First-principles data

Q: What does AM05+U+SOC give for CoNa5SeO2 in #123?
A: The maximum site-projected spin moment is 1.913 μ_B and the maximum absolute site-resolved orbital moment m_orb is 0.009 μ_B.

Task: estimate the PBEsol result for GaIn2La3 in #164 ((11-20) plane strained biaxially by +1.6%, remaining dimensions unchanged).
Answer: density of electronic states g(E) within roughly 0.2 eV on either side of the Fermi level 0.609 states/eV per atom, strain energy 5.804 meV/atom and average of the two in-plane principal stresses (tension taken as positive) 1.980 GPa

Task: estimate the TPSS result for Ni2RhFe in #123.
Answer: magnetization M 1.3 μB per atom

Q: What does PET-OMat-S (machine-learned potential) give for ZnNi8 in #139 (uniaxially strained by +1% along [110])?
A: The mean atomic volume is 11 Å3/atom.

Q: What does PBEsol give for Mg5CaSe6 in #12?
A: The electron effective mass is 0.34 m_e.

Task: estimate the r2SCAN+D3(BJ) result for Al3B3N5Sb in #8 (P = 2.5 GPa).
Answer: distance from aluminum to the furthest atom in its first coordination sphere 1.921 Å and relative volume variation -9.973 %

Task: estimate the PBEsol result for Al3InSbAs3 in #156 (+2% (0001) biaxial strain).
Answer: mean atomic volume 26 Å3/atom

Task: estimate the MACE-MPA-0 (machine-learned potential) result for Sc2Ti2Ni7Pd5 in I-42m (-1.5% biaxial strain in the (001) plane).
Answer: strain energy 4.854 meV/atom and average of the two in-plane principal stresses (tension taken as positive) -3.844 GPa

Task: estimate the PBEsol result for Ga2CuPtSr in #129 ((001) plane strained biaxially by +1.5%, remaining dimensions unchanged) (remark: doubtful).
Answer: density of electronic states g(E) within roughly 0.2 eV on either side of the Fermi level 0.501 states/eV per atom

Q: What does r2SCAN+rVV10 give for PtHfSe2Te2 in #164?
A: The mean atomic volume is 26 Å3/atom.

Task: estimate the MACE-MPA-0 (machine-learned potential) result for Ge2Si3 in #74.
Answer: enthalpy of formation 0.0 eV per atom

Task: estimate the BLYP+D3 result for Al3In4P5As2 in #160 (under uniaxial strain of +3% in the [11-20] direction, other dimensions fixed).
Answer: theoretical band gap 0.8 eV